Computed values

Task: estimate the r2SCAN+rVV10 shifted to the HSE06 gap result for triclinic C17H14O3S2 (P-1, triclinic).
Answer: static refractive index n(0) 1.90, ε_inf 3.61, index of refraction n for 589 nm light 1.98, long-wavelength birefringence 0.331, birefringence value (Δn) at λ = 589 nm 0.416 and Vd 14

Q: What does r2SCAN+U+rVV10 shifted to the HSE06 gap give for orthorhombic CrCl2F (Immm, orthorhombic)?
A: The static refractive index n(0) is 1.90, the ε_inf is 3.63, the index of refraction n for 589 nm light is 1.96, the long-wavelength birefringence is 0.347, the birefringence value (Δn) at λ = 589 nm is 0.398 and the Vd is 23.

Q: What does r2SCAN+rVV10 shifted to the HSE06 gap give for orthorhombic Cs2LiAs (Cmcm, orthorhombic)?
A: The static refractive index n(0) is 2.48, the ε_inf is 6.16, the index of refraction n for 589 nm light is 3.25, the long-wavelength birefringence is 0.063, the birefringence value (Δn) at λ = 589 nm is 0.295 and the energy at which direct absorption first reaches 1 per micrometre is 1.96 eV.

Task: estimate the r2SCAN shifted to the HSE06 gap result for cubic Tl2PbO4 (Fd-3m, cubic).
Answer: static refractive index n(0) 2.54, ε_inf 6.45, index of refraction n for 589 nm light 3.25, energy at which direct absorption first reaches 1 per micrometre 2.29 eV, calculated offset of the absorption onset above the band gap 0.17 eV and energy at which direct absorption first reaches 10 per micrometre 2.30 eV

Task: estimate the r2SCAN+rVV10 shifted to the HSE06 gap result for C3H20Cl2N2O5Pt (P-1).
Answer: static refractive index n(0) 1.67, ε_inf 2.78, index of refraction n for 589 nm light 1.70, long-wavelength birefringence 0.083, birefringence value (Δn) at λ = 589 nm 0.093 and Vd 34

Task: estimate the r2SCAN shifted to the HSE06 gap result for YMg3P3 (P63/mmc).
Answer: static refractive index n(0) 2.80, ε_inf 7.81, index of refraction n for 589 nm light 3.20, long-wavelength birefringence 0.017, birefringence value (Δn) at λ = 589 nm 0.027 and energy at which direct absorption first reaches 1 per micrometre 2.46 eV

Task: estimate the r2SCAN shifted to the HSE06 gap with spin–orbit coupling result for Rb4TlI5 (Immm).
Answer: static refractive index n(0) 1.83, ε_inf 3.36, index of refraction n for 589 nm light 1.90, long-wavelength birefringence 0.019, birefringence value (Δn) at λ = 589 nm 0.036 and Vd 15

Task: estimate the r2SCAN shifted to the HSE06 gap result for orthorhombic Li5BSe4 (Pmmn, orthorhombic).
Answer: static refractive index n(0) 2.12, ε_inf 4.50, index of refraction n for 589 nm light 2.21, long-wavelength birefringence 0.068, birefringence value (Δn) at λ = 589 nm 0.084 and Vd 19

Task: estimate the r2SCAN+rVV10 shifted to the HSE06 gap result for Tl2CaCeSe4 (P2/m).
Answer: static refractive index n(0) 2.77, ε_inf 7.69, index of refraction n for 589 nm light 3.38, long-wavelength birefringence 0.200, birefringence value (Δn) at λ = 589 nm 0.564 and energy at which direct absorption first reaches 1 per micrometre 1.69 eV

Task: estimate the r2SCAN shifted to the HSE06 gap result for trigonal BaGeTeO6 (P-31c, trigonal).
Answer: static refractive index n(0) 1.79, ε_inf 3.20, index of refraction n for 589 nm light 1.81, long-wavelength birefringence 0.023, birefringence value (Δn) at λ = 589 nm 0.025 and Vd 49

Q: What does r2SCAN shifted to the HSE06 gap give for triclinic RbNTeO3F4 (P-1, triclinic)?
A: The static refractive index n(0) is 1.61, the ε_inf is 2.58, the index of refraction n for 589 nm light is 1.63, the long-wavelength birefringence is 0.117, the birefringence value (Δn) at λ = 589 nm is 0.129 and the Vd is 40.

Q: What does r2SCAN shifted to the HSE06 gap give for tetragonal ZnAl2S4 (I-42m, tetragonal)?
A: The static refractive index n(0) is 2.19, the ε_inf is 4.80, the index of refraction n for 589 nm light is 2.26, the long-wavelength birefringence is 0.018, the birefringence value (Δn) at λ = 589 nm is 0.019 and the Vd is 24.

Task: estimate the r2SCAN shifted to the HSE06 gap result for monoclinic ScMo2O7F (P2/c, monoclinic).
Answer: static refractive index n(0) 2.14, ε_inf 4.56, index of refraction n for 589 nm light 2.21, long-wavelength birefringence 0.038, birefringence value (Δn) at λ = 589 nm 0.051 and Vd 22

Task: estimate the r2SCAN shifted to the HSE06 gap with spin–orbit coupling result for tetragonal Ca3MgTe4 (P4/mmm, tetragonal).
Answer: static refractive index n(0) 2.52, ε_inf 6.34, index of refraction n for 589 nm light 2.74, long-wavelength birefringence 0.004, birefringence value (Δn) at λ = 589 nm 0.013 and energy at which direct absorption first reaches 1 per micrometre 2.47 eV

Q: What does r2SCAN+rVV10 shifted to the HSE06 gap give for CsCaYCl6 (P312)?
A: The static refractive index n(0) is 1.60, the ε_inf is 2.56, the index of refraction n for 589 nm light is 1.62, the long-wavelength birefringence is 0.004, the birefringence value (Δn) at λ = 589 nm is 0.004 and the Vd is 44.

Task: estimate the r2SCAN shifted to the HSE06 gap result for trigonal La6MgSn2S14 (P3, trigonal).
Answer: static refractive index n(0) 2.50, ε_inf 6.25, index of refraction n for 589 nm light 2.65, long-wavelength birefringence 0.001, birefringence value (Δn) at λ = 589 nm 0.007 and Vd 13